Calculated properties

With LAK on r2SCAN geometries, we obtain for R3m InGaZnO4 with 11.1% of the Zn atoms replaced by W (1.4×10²¹ cm⁻³) (host crystal with unmixed Ga and Zn layers at its undoped r2SCAN lattice constants, regularly spaced neutral dopants on sites with mirror symmetry only, without spin-orbit effects) (remark: not checked against measurements) a Fermi level relative to the conduction band minimum of the undoped host at the same electron concentration with a jellium background of 1.854 eV.

With r2SCAN meta-GGA, we obtain for 0.781 at.% P-substituted Ge (Fd-3m, impurity density 3.4×10²⁰ cm⁻³) (neutral dopants on a regular lattice, r2SCAN cell of the dopant-free crystal, SOC off, L valley used for the CBM) (remark: not checked against measurements; the sampled k-points may miss some valleys) a Fermi level relative to the conduction band minimum of the undoped host at the same electron concentration with a jellium background of 0.291 eV.

With r2SCAN meta-GGA, we obtain for 4H-SiC (space group P6₃mc) in which Sb replaces 2.08% of the C atoms (1.0×10²¹ cm⁻³) (ordered array of neutral impurities on hexagonal (h) sites, 4 nearest-neighbor Si, pure host's r2SCAN lattice, local symmetry 3m, spin-orbit coupling neglected) (remark: not checked against measurements; another form is close in energy, and other methods may prefer it) a Fermi level relative to the conduction band minimum of the undoped host at the same electron concentration with a jellium background of 0.332 eV.

With LAK on r2SCAN geometries, we obtain for Si3Ge (P-4m2) doped to a level of 3.8×10²⁰/cm³ by replacing 3.12% of its Ge with P (chemically ordered alloy, periodic neutral impurities, r2SCAN lattice of the undoped host, spin-orbit coupling neglected) (remark: not checked against measurements; the sampled k-points may miss some valleys) a Fermi level relative to the conduction band minimum of the undoped host at the same electron concentration with a jellium background of 0.266 eV.

Calculations on GaAs (F-43m) with Te on 6.25% of the As sites (1.4×10²¹ cm⁻³) (periodic array of neutral dopants, at the undoped r2SCAN lattice, no spin-orbit coupling) with LAK on r2SCAN geometries (remark: not checked against measurements; the sampled k-points may miss some valleys) yield a height of the Fermi level above the conduction band bottom of 0.652 eV.

Calculations on 3C-SiC (F-43m) with P on 3.7% of the Si sites (1.8×10²¹ cm⁻³) (periodic array of neutral dopants, at the undoped r2SCAN lattice, no spin-orbit coupling) with HSE06 on r2SCAN geometries (remark: not checked against measurements) yield a Fermi level relative to the conduction band minimum of the undoped host at the same electron concentration with a jellium background of 0.745 eV.

With TASK on r2SCAN geometries, we obtain for GaN (P63mc) with S on 2.78% of the N sites (1.2×10²¹ cm⁻³) (periodic array of neutral dopants, at the undoped r2SCAN lattice, no spin-orbit coupling) (remark: not checked against measurements) a rigid-band Fermi level above the CBM of the pristine host at the same electron density of 1.325 eV and a Fermi-level density of states N(EF) for the same number of electrons in rigid host bands of 2e+21 per eV per cm³.

Calculations on zinc-blende SiC (3C, F-43m) containing 4.5×10²⁰ N atoms/cm³ in place of 0.926% of the C atoms (periodic neutral impurities, r2SCAN lattice of the undoped host, spin-orbit coupling neglected) with r2SCAN meta-GGA (remark: not checked against measurements) yield a height of the Fermi level above the conduction band bottom of 0.296 eV.

Calculations on F-doped SnO2 (P42/mnm, 1.04% of O sites substituted, 5.7×10²⁰ cm⁻³) (periodic neutral impurities, r2SCAN lattice of the undoped host, spin-orbit coupling neglected) with TASK on r2SCAN geometries (remark: not checked against measurements) yield a height of the Fermi level above the conduction band bottom of 0.821 eV.

With LAK on r2SCAN geometries, we obtain for the F-43m InAs host with silicon incorporated at 1.56% of the indium lattice positions (2.8×10²⁰ cm⁻³) (ordered neutral dopants, r2SCAN+rVV10 lattice parameters of the pristine host, spin-orbit coupling neglected) (remark: not checked against measurements) a rigid-band Fermi level above the CBM of the pristine host at the same electron density of 1.073 eV and a Fermi-level density of states N(EF) for the same number of electrons in rigid host bands of 1.8e+21 per eV per cm³.

With LAK on r2SCAN geometries, we obtain for 4H-SiC (space group P6₃mc) in which As replaces 2.78% of the Si atoms (1.3×10²¹ cm⁻³) (ordered array of neutral impurities on quasi-cubic (k) sites, 4 nearest-neighbor C, pure host's r2SCAN lattice, local symmetry 3m, spin-orbit coupling neglected) (remark: not checked against measurements; another form is close in energy, and other methods may prefer it) a rigid-band Fermi level above the CBM of the pristine host at the same electron density of 0.370 eV and a Fermi-level density of states N(EF) for the same number of electrons in rigid host bands of 7.9e+21 per eV per cm³.

Calculations on bulk ZnO (P63mc) in which niobium occupies 2.78% of the zinc positions (impurity density 1.2×10²¹ cm⁻³) (periodic array of neutral dopants, at the undoped r2SCAN lattice, site symmetry m, no spin-orbit coupling) with HSE06 on r2SCAN geometries (remark: not checked against measurements; another form is close in energy, and other methods may prefer it) yield a rigid-band Fermi level above the CBM of the pristine host at the same electron density of 1.175 eV and a Fermi-level density of states N(EF) for the same number of electrons in rigid host bands of 1.9e+21 per eV per cm³.

Calculations on ZnO (space group P6_3mc) doped with 8.8×10²⁰ cm⁻³ of Al replacing 2.08% of the Zn atoms (periodic neutral impurities, r2SCAN lattice of the undoped host, spin-orbit coupling neglected) with HSE06 on r2SCAN geometries (remark: not checked against measurements) yield a height of the Fermi level above the conduction band bottom of 1.030 eV.

Calculations on R3m InGaZnO4 with 11.1% of the Zn atoms replaced by Ti (1.4×10²¹ cm⁻³) (Ga and Zn on separate crystal planes, periodically arranged neutral dopants, cell fixed to the undoped r2SCAN one, spin-orbit interaction omitted) with HSE06 on r2SCAN geometries (remark: not checked against measurements; the Fermi level is uncertain) yield a height of the Fermi level above the conduction band bottom of 1.334 eV.

With LAK on r2SCAN geometries, we obtain for GaN (space group P6_3mc) doped with 6.1×10²⁰ cm⁻³ of Te replacing 1.39% of the N atoms (periodic neutral impurities, r2SCAN lattice of the undoped host, spin-orbit coupling neglected) (remark: not checked against measurements) a rigid-band Fermi level above the CBM of the pristine host at the same electron density of 0.929 eV and a Fermi-level density of states N(EF) for the same number of electrons in rigid host bands of 1.3e+21 per eV per cm³.

Calculations on R3m InGaZnO4 with 11.1% of the Zn atoms replaced by Zr (1.4×10²¹ cm⁻³) (Ga and Zn on separate crystal planes, periodically arranged neutral dopants, cell fixed to the undoped r2SCAN one, spin-orbit interaction omitted) with r2SCAN meta-GGA (remark: not checked against measurements) yield a Fermi level relative to the conduction band minimum of the undoped host at the same electron concentration with a jellium background of 1.888 eV.

Calculations on R3m InGaZnO4 with 25% of the Zn atoms replaced by Si (3.1×10²¹ cm⁻³) (Ga and Zn on separate crystal planes, periodically arranged neutral dopants, cell fixed to the undoped r2SCAN one, spin-orbit interaction omitted) with LAK on r2SCAN geometries (remark: not checked against measurements; the Fermi level is uncertain) yield a height of the Fermi level above the conduction band bottom of 2.534 eV.

Calculations on SiGe (F-43m) with 6.25% of the Si atoms replaced by Bi (1.5×10²¹ cm⁻³) (chemically ordered alloy, periodic neutral impurities, r2SCAN lattice of the undoped host, spin-orbit coupling neglected) with LAK on r2SCAN geometries (remark: not checked against measurements) yield a rigid-band Fermi level above the CBM of the pristine host at the same electron density of 0.348 eV and a Fermi-level density of states N(EF) for the same number of electrons in rigid host bands of 7e+21 per eV per cm³.

With TASK on r2SCAN geometries, we obtain for R3m InGaZnO4 with 11.1% of the Ga atoms replaced by Sn (1.4×10²¹ cm⁻³) (Ga and Zn on separate crystal planes, periodically arranged neutral dopants, cell fixed to the undoped r2SCAN one, spin-orbit interaction omitted) (remark: not checked against measurements) a height of the Fermi level above the conduction band bottom of 1.177 eV.

Calculations on the F-43m GaAs host with silicon incorporated at 1.56% of the gallium lattice positions (3.4×10²⁰ cm⁻³) (periodic neutral impurities, r2SCAN lattice of the undoped host, spin-orbit coupling neglected) with TASK on r2SCAN geometries (remark: not checked against measurements; the sampled k-points may miss some valleys) yield a Fermi level relative to the conduction band minimum of the undoped host at the same electron concentration with a jellium background of 0.538 eV.

With LAK on r2SCAN geometries, we obtain for InP (F-43m) with Se on 3.12% of the P sites (6.1×10²⁰ cm⁻³) (periodic array of neutral dopants, at the undoped r2SCAN+rVV10 lattice, no spin-orbit coupling) (remark: not checked against measurements; the sampled k-points may miss some valleys) a Fermi level relative to the conduction band minimum of the undoped host at the same electron concentration with a jellium background of 0.817 eV.

With LAK on r2SCAN geometries, we obtain for ZnO (P63mc) with Lu on 6.25% of the Zn sites (2.6×10²¹ cm⁻³) (periodic array of neutral dopants, at the undoped r2SCAN lattice, no spin-orbit coupling) (remark: not checked against measurements) a height of the Fermi level above the conduction band bottom of 1.705 eV.

With r2SCAN meta-GGA, we obtain for R3m InGaZnO4 with 11.1% of the Ga atoms replaced by Ti (1.4×10²¹ cm⁻³) (Ga and Zn on separate crystal planes, periodically arranged neutral dopants, cell fixed to the undoped r2SCAN one, spin-orbit interaction omitted) (remark: not checked against measurements) a height of the Fermi level above the conduction band bottom of 1.227 eV.

With r2SCAN meta-GGA, we obtain for the F-43m SiGe host with bismuth incorporated at 0.926% of the silicon lattice positions (2.2×10²⁰ cm⁻³) (chemically ordered alloy, periodic neutral impurities, r2SCAN lattice of the undoped host, spin-orbit coupling neglected) (remark: not checked against measurements) a Fermi level relative to the conduction band minimum of the undoped host at the same electron concentration with a jellium background of 0.105 eV.

Calculations on bulk GaN (P63mc) in which oxygen occupies 2.78% of the nitrogen positions (impurity density 1.2×10²¹ cm⁻³) (periodic neutral impurities, r2SCAN lattice of the undoped host, spin-orbit coupling neglected) with TASK on r2SCAN geometries (remark: not checked against measurements) yield a rigid-band Fermi level above the CBM of the pristine host at the same electron density of 1.325 eV and a Fermi-level density of states N(EF) for the same number of electrons in rigid host bands of 2e+21 per eV per cm³.

With LAK on r2SCAN geometries, we obtain for R3m-structured InGaZnO4 with 7.7×10²⁰ Ge atoms per cubic centimeter in place of 6.25% of its In atoms (Ga and Zn on separate crystal planes, periodically arranged neutral dopants, cell fixed to the undoped r2SCAN one, spin-orbit interaction omitted) (remark: not checked against measurements) a height of the Fermi level above the conduction band bottom of 0.967 eV.

Calculations on P42/mnm SnO2 with [As_Sn] = 1.7×10²¹ cm⁻³ (6.25% of Sn sites) (periodic neutral impurities, r2SCAN lattice of the undoped host, spin-orbit coupling neglected) with r2SCAN meta-GGA (remark: not checked against measurements; the Fermi level is uncertain) yield a height of the Fermi level above the conduction band bottom of 1.397 eV.

Calculations on R3m-structured InGaZnO4 with 7.7×10²⁰ Ti atoms per cubic centimeter in place of 6.25% of its Ga atoms (Ga and Zn on separate crystal planes, periodically arranged neutral dopants, cell fixed to the undoped r2SCAN one, spin-orbit interaction omitted) with TASK on r2SCAN geometries (remark: not checked against measurements; dopant states pin the Fermi level, so the carrier count is an estimate) yield a rigid-band Fermi level above the CBM of the pristine host at the same electron density of 0.857 eV and a Fermi-level density of states N(EF) for the same number of electrons in rigid host bands of 1.4e+21 per eV per cm³.

Calculations on InGaZnO4 (R3m) with Hf on 25% of the In sites (3.1×10²¹ cm⁻³) (crystal with Ga and Zn in separate layers, periodic array of neutral dopants, at the undoped r2SCAN lattice, no spin-orbit coupling) with TASK on r2SCAN geometries (remark: not checked against measurements) yield a height of the Fermi level above the conduction band bottom of 1.774 eV.

With TASK on r2SCAN geometries, we obtain for GaN (space group P6_3mc) doped with 9.2×10²⁰ cm⁻³ of Te replacing 2.08% of the N atoms (periodic neutral impurities, r2SCAN lattice of the undoped host, spin-orbit coupling neglected) (remark: not checked against measurements) a Fermi level relative to the conduction band minimum of the undoped host at the same electron concentration with a jellium background of 1.161 eV.

Calculations on InP (F-43m) with Te on 3.7% of the P sites (7.3×10²⁰ cm⁻³) (periodic array of neutral dopants, at the undoped r2SCAN+rVV10 lattice, no spin-orbit coupling) with HSE06 on r2SCAN geometries (remark: not checked against measurements; the sampled k-points may miss some valleys) yield a Fermi level relative to the conduction band minimum of the undoped host at the same electron concentration with a jellium background of 1.020 eV.

Calculations on monoclinic β-Ga2O3 (C2/m) with 1.67% of the O atoms replaced by H (9.5×10²⁰ cm⁻³) (ordered array of neutral impurities, 3 nearest-neighbor Ga of which 1 tetrahedral, pure host's r2SCAN lattice, local symmetry Cs, spin-orbit coupling neglected) with TASK on r2SCAN geometries (remark: not checked against measurements; another form is close in energy, and other methods may prefer it) yield a Fermi level relative to the conduction band minimum of the undoped host at the same electron concentration with a jellium background of 0.976 eV.